compound & space group & case & functional & calculated band-gap energy [eV] \\
\hline
Al4NiSc (110) surface & P21/m & 3.8 Å thin film & BEEF-vdW & 0.00 \\
PtSnGe (110) surface & F-43m & 4.4 Å thin film & WC & 0.00 \\